a (110)-oriented anatase TiO2 surface (I4_1/amd, #141) (4.0 Å slab) was studied in PET-OMat-S (machine-learned potential), where its surface energy per unit area equals 1.4 J/m2. As measured, TiO2 (anatase, I41/amd) has a mean surface energy of 0.74 J/m² (anhydrous surface).

A neutral vacancy on the arsenic sublattice (VAs) (site 3 of 3) in ordered InP0.25As0.75 (R3m, #160) (pure-element reservoirs, 32-atom supercell) was studied in PBE (remark: doubtful: it includes the strain energy of another functional's geometry), where its energy of formation equals 1.9 eV.

YRh2 (Fd-3m, #227) was studied in r²SCAN+SOC, where its density of states within about 0.4 eV of the Fermi energy equals 0.665 states/eV per atom.

Mn3Co3Ge2 (Amm2, #38) was studied in PET-OMat-S (machine-learned potential), where its incompressibility equals 125 GPa.

FeGaCl6 (R3, #146) was studied in rev-vdW-DF2 (remark: doubtful: the run may have ended in a false, metastable or unconverged electronic or spin state), where its maximum site-projected spin moment equals 0.936 μ_B.

a (11-20)-oriented Mo3CrN4 surface (P-6m2, #187) (7.0 Å slab) was studied in LDA (remark: doubtful), where its density of states within about 0.2 eV of the Fermi energy equals 0.610 states/eV per atom.

Within PBEsol, a (010)-oriented Al2AsN surface (Cm, #8) (7.1 Å slab) is found to have an E_vac − E_VBM of 4.5 eV.

ScBiFe2O6 (R3) was studied in PBE (remark: not the ground state), where its maximum site-projected spin moment equals 3.689 μ_B.

Within LAK, BeZn2S3 (P3m1, #156) is found to have a computed widest gap in the density of states around EF of 3.790 eV and a computed energy gap between occupied and unoccupied states of 3.790 eV.

Within PBEsol, a (111)-oriented Mo surface (Im-3m, #229) (6.3 Å slab) is found to have a surface energy per unit area of 3.5 J/m2. Experimentally, Mo (Im-3m) has a mean surface energy of 1.96 J/m² (at melting point).

Within PBE, a (100)-oriented SrSnN2 surface (P4/nmm, #129) (4.0 Å slab) is found to have a surface energy per unit area of 0.7 J/m2.

Within r2SCAN, ordered Ba0.5Sr0.5TiO3 (R3m, #160) is found to have a V/N of 12 Å3/atom.